Relaxed structures from a DFT study of these cases:
- an N dangling bond (backed by two Si and one Ga) with O in place of the N near the interface of Si3N4 on the polar faces of GaN
- an N dangling bond (backed by two Si and one Ga) near the interface of Si3N4 on the polar faces of GaN

They can include metastable forms and reference structures, such as a clean host or a free molecule. Learned potentials proposed many of the starting structures, and made any amorphous part.

A periodic cell (Ga75H20N145OSi50), relaxed in HSE06:
291
Lattice="11.4786 0 0 -0.4415 11.4701 0 -0.2932 -0.2245 23.9293" pbc="T T T"
H 7.251 10.294 0.025
N 10.163 1.232 0.445
N 0.031 6.629 0.538
N 9.185 4.406 0.683
N 6.995 1.964 0.819
N 3.84 2.714 0.837
N 0.764 3.566 0.833
N 6.133 4.98 0.762
N 2.167 8.857 0.84
N 10.54 9.635 0.794
N 4.305 11.087 0.775
N 1.687 0.431 0.863
N 3.057 5.776 0.887
N 8.307 7.357 0.931
N 5.267 8.077 0.903
N 7.42 10.4 1.012
Ga 8.742 2.499 1.252
Ga 9.233 10.972 1.321
Ga 6.531 0.268 1.449
Ga 0.404 1.681 1.36
Ga 5.692 3.172 1.409
Ga 10.953 4.874 1.414
Ga 4.755 6.26 1.419
Ga 1.781 7.029 1.368
Ga 10.136 7.839 1.353
Ga 0.842 10.182 1.398
Ga 3.378 0.901 1.454
Ga 2.583 4.081 1.467
Ga 7.847 5.56 1.458
Ga 3.918 9.338 1.496
Ga 7.001 8.613 1.566
N 0.355 1.741 3.34
N 8.799 2.503 3.273
N 10.968 4.83 3.338
N 10.107 7.843 3.317
N 9.221 10.936 3.303
N 6.534 0.192 3.404
N 3.477 0.945 3.407
N 5.654 3.259 3.372
N 2.57 3.998 3.411
N 7.877 5.547 3.381
N 4.817 6.314 3.391
N 1.691 7.087 3.357
N 3.91 9.362 3.416
N 0.815 10.12 3.371
N 7.005 8.609 3.469
Ga 1.683 0.45 3.987
Ga 10.092 1.235 3.995
Ga 7.014 1.993 3.957
Ga 3.902 2.731 4.03
Ga 0.803 3.507 4
Ga 9.213 4.265 3.984
Ga 6.104 5.027 4.023
Ga 3.024 5.803 3.982
Ga -0.052 6.598 4.021
Ga 8.353 7.331 4.021
Ga 2.122 8.858 4.026
Ga 10.53 9.643 3.982
Ga 7.457 10.425 4.011
Ga 5.23 8.081 4.061
Ga 4.345 11.155 4.059
N 7.009 1.983 5.932
N 9.217 4.271 5.938
N 10.528 9.641 5.943
N 1.688 0.453 5.963
N 10.093 1.219 5.961
N 3.902 2.738 5.981
N 0.809 3.506 5.958
N 6.117 5.028 5.966
N 3.021 5.8 5.951
N -0.066 6.576 5.969
N 8.345 7.339 5.964
N 5.228 8.091 5.995
N 2.13 8.869 5.976
N 7.455 10.409 5.963
N 4.344 11.154 6.003
Ga 6.56 0.205 6.601
Ga 3.447 0.96 6.624
Ga 0.381 1.727 6.626
Ga 8.763 2.488 6.589
Ga 5.674 3.238 6.593
Ga 2.577 4.018 6.602
Ga 10.98 4.783 6.597
Ga 7.886 5.547 6.569
Ga 4.784 6.295 6.601
Ga 1.711 7.079 6.599
Ga 10.105 7.871 6.609
Ga 7.005 8.62 6.581
Ga 3.895 9.366 6.615
Ga 0.809 10.146 6.622
Ga 9.216 10.906 6.614
N 8.76 2.493 8.545
N 5.668 3.231 8.545
N 7.882 5.558 8.509
N 4.789 6.282 8.548
N 1.713 7.079 8.545
N 6.997 8.621 8.525
N 6.549 0.189 8.564
N 3.447 0.959 8.58
N 0.39 1.722 8.6
N 2.577 4.012 8.563
N 10.994 4.782 8.553
N 10.112 7.894 8.562
N 3.892 9.349 8.555
N 0.816 10.14 8.594
N 9.215 10.902 8.575
Ga 9.207 4.295 9.137
Ga 8.334 7.348 9.127
Ga 5.234 8.075 9.144
Ga 10.088 1.221 9.197
Ga 6.993 1.973 9.191
Ga 3.899 2.743 9.219
Ga 0.836 3.506 9.246
Ga 6.128 5.01 9.159
Ga 3.015 5.793 9.202
Ga -0.055 6.589 9.154
Ga 2.133 8.851 9.224
Ga 7.443 10.392 9.192
Ga 4.32 11.134 9.18
Ga 1.707 0.434 9.284
Ga 10.546 9.672 9.289
N 8.343 7.37 11.041
N 10.065 1.235 11.136
N 9.207 4.336 11.069
N 6.143 4.975 11.11
N 3.008 5.794 11.146
N -0.064 6.608 11.086
N 5.245 8.038 11.08
N 4.28 11.081 11.117
N 6.995 1.957 11.159
N 3.897 2.748 11.173
N 2.141 8.819 11.182
N 7.429 10.388 11.162
N 1.716 0.414 11.262
N 0.832 3.518 11.254
N 10.551 9.729 11.322
Ga 6.476 0.151 11.721
Ga 8.776 2.555 11.7
Ga 10.97 4.84 11.657
Ga 7.868 5.618 11.721
Ga 4.8 6.242 11.711
Ga 10.087 7.886 11.744
Ga 6.996 8.58 11.707
Ga 5.666 3.21 11.778
Ga 1.678 7.038 11.821
Ga 3.928 9.269 11.751
Ga 3.488 0.952 11.864
Ga 0.354 1.695 11.858
Ga 2.612 4.046 11.932
Ga 9.127 10.995 11.869
Ga 0.926 10.092 12.011
H 3.732 1.102 13.444
H 0.217 1.511 13.4
N 8.982 2.962 13.543
N 6.115 0.018 13.555
O 10.723 5.237 13.584
N 8.075 5.765 13.633
N 5.023 6.087 13.605
N 9.992 7.797 13.639
N 6.977 8.27 13.595
N 1.376 7.093 13.741
N 4.041 8.656 13.741
N 2.959 4.281 13.797
N 9.034 0.004 13.935
N 5.582 3.126 13.874
N 1.549 9.786 13.959
H 6.55 3.384 14.093
Si 9.166 4.582 14.073
H 4.235 9.588 14.134
Si 8.391 7.406 14.153
Si 5.489 7.598 14.195
Si -0.238 6.795 14.267
H 0.391 2.808 14.355
Si 4.555 4.638 14.367
Si 2.361 8.309 14.484
H 9.334 10.985 14.488
Si 5.622 1.343 14.589
Si 6.971 11.19 14.624
Si 8.859 1.726 14.711
N 0.546 3.438 15.14
Si 0.898 10.592 15.25
N 7.277 1.386 15.282
Si 2.157 3.928 15.256
N 1.539 0.798 15.497
N 9.217 4.342 15.73
N 10.675 10.663 15.666
N 3.362 2.755 15.841
N 4.668 0.477 15.9
N 10.113 1.852 15.903
N 5.688 7.652 15.903
N 8.461 7.85 15.856
N 6.593 10.179 15.924
N -0.404 6.759 16.005
Si 10.634 3.482 16.145
N 4.712 4.833 16.095
N 2.798 8.035 16.17
Si -0.081 0.824 16.266
Si 3.028 1.191 16.269
H 9.028 5.111 16.355
N 1.956 5.26 16.407
Si 7.033 8.59 16.435
Si 9.801 7.575 16.892
Si 4.372 7.93 16.899
N 1.277 10.019 16.888
Si 5.272 10.869 16.914
Si 4.53 3.34 16.981
H 6.413 2.054 17.068
Si 3.448 5.392 17.206
Si 0.494 5.741 17.152
Si -0.374 10.207 17.285
N 4.237 9.582 17.511
N 11.069 4.213 17.606
Si 2.504 9.163 17.592
N 5.684 2.354 17.718
H 6.808 6.053 17.844
N 2.595 1.358 17.917
N 10.297 8.915 17.922
N -0.142 0.321 17.992
N 9.397 6.431 18.089
N 4.065 6.7 18.101
N 7.079 8.771 18.149
N 6.842 0.121 18.171
N 3.502 4.003 18.206
H 2.049 0.615 18.325
N 0.6 6.75 18.579
H 8.751 2.142 18.653
Si 7.928 5.992 18.798
Si 2.678 2.727 18.936
Si 7.367 10.363 18.873
Si 10.065 3.89 19.041
N 9.651 2.21 19.118
Si 5.899 1.278 19.15
N 8.357 4.428 19.338
N 2.111 8.845 19.327
Si 10.369 0.687 19.41
Si 10.568 6.512 19.371
N 8.98 10.674 19.487
Si 10.109 9.297 19.625
Si 6.503 8.126 19.714
Si 4.277 6.278 19.82
Si 1.602 7.265 19.928
N 4.98 -0.07 19.952
N 1.308 3.03 19.966
N 3.822 2.287 20.116
N 10.934 4.977 20.07
N 5.428 4.904 20.179
N 7.498 6.862 20.247
N 2.563 5.862 20.265
N 9.896 7.775 20.311
N 4.897 7.927 20.267
N 6.643 9.755 20.313
N 6.399 2.479 20.362
Si 7.113 4.044 20.436
N 2.142 0.319 20.5
Si 1.128 4.657 20.608
N -0.025 9.89 20.573
Si 1.72 10.062 20.568
Si 3.775 0.728 20.799
Si 4.898 3.363 20.755
Si 4.785 9.74 20.797
Si 1.134 1.601 21.049
N 10.993 0.936 21.132
H -0.383 10.702 21.089
N 0.694 7.361 21.543
Si 8.693 7.374 21.465
H 0.147 8.219 21.491
N 3.142 9.886 21.664
Si 7.264 10.091 21.912
N 8.374 0.277 22.15
N 7.365 4.3 22.174
N 0.774 4.828 22.318
N 8.201 8.741 22.32
N 4.519 3.629 22.413
N 9.546 6.026 22.358
N 5.533 10.146 22.397
H 7.571 0.821 22.48
N 4.074 0.934 22.474
Si 9.811 1.255 22.5
N 1.677 2.3 22.536
N 10.123 3.03 22.524
H 5.491 6.114 22.564
Si -0.167 6.233 22.639
Si 8.971 4.394 22.836
Si 5.788 4.716 22.939
Si 3.428 2.402 23.044
Si 0.381 3.35 23.039
Si 4.054 10.824 22.953
H 1.928 8.634 23.75
H 10.177 9.395 23.705
H 5.014 7.906 23.815
H 7.964 7.29 23.851

A periodic cell (Ga75H20N145OSi50, charge +1, net moment 1 μB), relaxed in HSE06:
291
Lattice="11.4786 0 0 -0.4415 11.4701 0 -0.2932 -0.2245 23.9293" pbc="T T T"
H 7.249 10.286 0.027
N 10.162 1.232 0.444
N 0.03 6.63 0.54
N 9.184 4.406 0.685
N 6.994 1.964 0.818
N 3.839 2.714 0.839
N 0.764 3.567 0.834
N 6.13 4.979 0.765
N 2.166 8.856 0.842
N 10.539 9.634 0.795
N 4.302 11.089 0.776
N 1.686 0.431 0.863
N 3.056 5.775 0.889
N 8.306 7.355 0.933
N 5.266 8.077 0.906
N 7.418 10.399 1.014
Ga 8.74 2.498 1.254
Ga 9.231 10.97 1.321
Ga 0.403 1.68 1.361
Ga 5.692 3.171 1.414
Ga 10.952 4.873 1.417
Ga 4.752 6.26 1.423
Ga 1.781 7.028 1.371
Ga 10.135 7.838 1.356
Ga 0.841 10.181 1.398
Ga 6.531 0.268 1.45
Ga 3.375 0.901 1.457
Ga 2.582 4.082 1.471
Ga 7.845 5.559 1.461
Ga 3.917 9.337 1.496
Ga 7 8.611 1.569
N 0.354 1.738 3.342
N 8.798 2.5 3.274
N 10.967 4.827 3.341
N 10.106 7.84 3.319
N 9.22 10.933 3.303
N 6.533 0.189 3.406
N 3.476 0.943 3.41
N 5.653 3.256 3.376
N 2.569 3.995 3.415
N 7.875 5.543 3.384
N 4.815 6.31 3.395
N 1.69 7.084 3.36
N 3.909 9.359 3.418
N 0.814 10.117 3.372
N 7.003 8.606 3.473
Ga 1.681 0.446 3.985
Ga 10.091 1.231 3.993
Ga 7.013 1.99 3.956
Ga 3.901 2.728 4.032
Ga 0.801 3.504 4
Ga 9.211 4.262 3.983
Ga 6.103 5.024 4.025
Ga 3.023 5.8 3.984
Ga -0.053 6.595 4.021
Ga 8.352 7.327 4.022
Ga 2.121 8.855 4.026
Ga 10.529 9.64 3.979
Ga 7.456 10.421 4.01
Ga 5.228 8.078 4.062
Ga 4.344 11.151 4.058
N 7.008 1.977 5.935
N 9.215 4.265 5.94
N 10.526 9.635 5.943
N 1.687 0.447 5.964
N 10.092 1.213 5.961
N 3.901 2.732 5.987
N 0.807 3.501 5.962
N 6.115 5.023 5.971
N 3.02 5.794 5.957
N -0.067 6.571 5.972
N 8.343 7.333 5.967
N 5.225 8.085 5.999
N 2.129 8.862 5.979
N 7.453 10.404 5.965
N 4.342 11.148 6.005
Ga 6.559 0.198 6.597
Ga 3.445 0.952 6.619
Ga 0.379 1.719 6.619
Ga 8.763 2.483 6.585
Ga 5.674 3.233 6.59
Ga 2.576 4.013 6.599
Ga 10.978 4.778 6.593
Ga 7.884 5.542 6.566
Ga 4.782 6.289 6.6
Ga 1.71 7.073 6.598
Ga 10.103 7.866 6.605
Ga 7.003 8.614 6.577
Ga 3.893 9.36 6.612
Ga 0.807 10.14 6.617
Ga 9.215 10.9 6.609
N 8.76 2.486 8.545
N 7.88 5.551 8.511
N 6.995 8.613 8.526
N 6.547 0.181 8.565
N 3.445 0.948 8.582
N 0.388 1.713 8.6
N 5.668 3.224 8.55
N 2.576 4.002 8.571
N 10.991 4.776 8.554
N 4.785 6.274 8.556
N 1.713 7.069 8.551
N 10.11 7.886 8.562
N 3.89 9.341 8.558
N 0.814 10.132 8.594
N 9.214 10.895 8.575
Ga 9.204 4.287 9.131
Ga -0.058 6.582 9.15
Ga 8.332 7.342 9.121
Ga 5.233 8.069 9.139
Ga 10.086 1.212 9.192
Ga 6.996 1.964 9.182
Ga 3.9 2.728 9.201
Ga 0.827 3.496 9.229
Ga 6.127 5.005 9.153
Ga 3.013 5.784 9.197
Ga 2.13 8.844 9.218
Ga 7.443 10.384 9.184
Ga 4.32 11.124 9.173
Ga 1.704 0.424 9.278
Ga 10.543 9.663 9.28
N 8.341 7.363 11.04
N 10.065 1.228 11.136
N 9.205 4.328 11.068
N 6.141 4.97 11.116
N -0.066 6.601 11.088
N 5.241 8.027 11.083
N 4.281 11.069 11.116
N 6.996 1.948 11.158
N 3.903 2.729 11.175
N 3.006 5.776 11.169
N 2.138 8.806 11.183
N 7.429 10.379 11.159
N 1.713 0.403 11.264
N 0.828 3.508 11.255
N 10.549 9.72 11.319
Ga 6.479 0.14 11.71
Ga 8.777 2.547 11.695
Ga 10.963 4.834 11.651
Ga 7.872 5.614 11.715
Ga 4.805 6.237 11.705
Ga 10.082 7.88 11.738
Ga 6.995 8.574 11.7
Ga 3.924 9.26 11.743
Ga 5.675 3.203 11.754
Ga 1.669 7.034 11.817
Ga 3.487 0.925 11.86
Ga 0.349 1.681 11.857
Ga 2.614 4.011 11.852
Ga 9.128 10.984 11.858
Ga 0.917 10.079 12.002
H 3.725 1.098 13.437
H 0.218 1.539 13.404
N 6.131 0.016 13.549
N 8.969 2.961 13.542
O 10.708 5.233 13.581
N 8.057 5.761 13.635
N 4.984 6.091 13.618
N 9.989 7.789 13.636
N 6.969 8.264 13.591
N 4.032 8.653 13.742
N 3.009 4.244 13.843
N 1.391 7.046 13.752
N 9.046 -0.001 13.933
N 5.604 3.129 13.892
N 1.53 9.757 13.96
H 6.588 3.367 14.066
Si 9.153 4.58 14.073
H 4.219 9.588 14.132
Si 8.386 7.403 14.154
Si 5.48 7.615 14.2
H 0.397 2.846 14.346
Si -0.246 6.786 14.267
Si 4.657 4.641 14.417
Si 2.356 8.296 14.491
H 9.347 10.98 14.485
Si 5.66 1.334 14.586
Si 6.986 11.178 14.619
Si 8.871 1.719 14.705
N 0.53 3.482 15.131
Si 0.893 10.587 15.245
N 7.294 1.377 15.285
Si 2.111 3.977 15.334
N 1.54 0.801 15.47
N 9.204 4.351 15.733
N 10.674 10.669 15.666
N 3.333 2.807 15.805
N 4.67 0.514 15.881
N 10.127 1.864 15.892
N 5.683 7.656 15.905
N 8.457 7.852 15.856
N 6.588 10.18 15.922
N -0.406 6.765 16.005
N 4.749 4.842 16.125
Si 3.028 1.203 16.225
Si 10.617 3.497 16.152
N 2.796 8.034 16.177
Si -0.08 0.826 16.264
H 9.015 5.126 16.352
N 1.965 5.303 16.429
Si 7.032 8.592 16.441
Si 9.796 7.583 16.896
Si 4.373 7.948 16.904
N 1.278 10.03 16.884
Si 5.277 10.885 16.913
Si 4.547 3.353 16.993
H 6.428 2.066 17.074
Si 3.467 5.416 17.231
Si 0.48 5.766 17.169
Si -0.374 10.214 17.288
N 4.23 9.604 17.496
N 11.076 4.225 17.605
Si 2.499 9.174 17.595
N 5.684 2.356 17.712
H 6.815 6.058 17.842
N 2.596 1.396 17.871
N 10.295 8.923 17.921
N -0.131 0.333 17.988
N 9.402 6.437 18.092
N 4.082 6.719 18.113
N 6.836 0.132 18.169
H 2.026 0.651 18.248
N 3.494 4 18.186
N 7.074 8.779 18.151
N 0.597 6.767 18.586
H 8.723 2.158 18.725
Si 7.93 5.999 18.801
Si 2.681 2.727 18.939
Si 7.365 10.374 18.874
Si 10.066 3.9 19.046
N 9.659 2.221 19.108
Si 5.887 1.282 19.162
N 8.361 4.435 19.34
N 2.114 8.854 19.325
Si 10.373 0.697 19.41
Si 10.566 6.523 19.383
N 8.981 10.687 19.476
Si 10.106 9.306 19.627
Si 6.507 8.136 19.722
Si 4.286 6.293 19.841
Si 1.603 7.276 19.936
N 4.981 -0.072 19.95
N 1.321 3.037 19.968
N 3.853 2.277 20.084
N 10.941 4.984 20.069
N 5.425 4.907 20.172
N 7.498 6.866 20.248
N 2.567 5.87 20.258
N 9.892 7.787 20.315
N 4.901 7.938 20.277
N 6.647 9.765 20.315
N 6.409 2.486 20.359
Si 7.118 4.052 20.442
N 2.143 0.333 20.477
Si 1.133 4.665 20.614
N -0.024 9.9 20.567
Si 1.72 10.075 20.563
Si 3.776 0.725 20.798
Si 4.904 3.364 20.756
Si 4.785 9.747 20.804
N 10.995 0.941 21.129
Si 1.135 1.604 21.05
H -0.383 10.709 21.087
N 0.694 7.365 21.541
Si 8.692 7.38 21.473
H 0.149 8.225 21.494
N 3.138 9.901 21.659
Si 7.264 10.1 21.917
N 8.373 0.284 22.149
N 7.364 4.307 22.176
N 0.777 4.832 22.32
N 8.197 8.748 22.322
N 4.514 3.63 22.408
N 9.547 6.029 22.356
N 5.53 10.154 22.398
H 7.572 0.828 22.486
N 4.072 0.941 22.47
Si 9.81 1.26 22.506
N 1.677 2.303 22.534
N 10.124 3.035 22.523
H 5.482 6.113 22.565
Si -0.167 6.236 22.645
Si 8.971 4.398 22.84
Si 5.784 4.718 22.945
Si 3.426 2.405 23.049
Si 0.381 3.354 23.042
Si 4.052 10.832 22.957
H 10.177 9.394 23.706
H 5.014 7.903 23.818
H 1.927 8.633 23.751
H 7.961 7.287 23.854
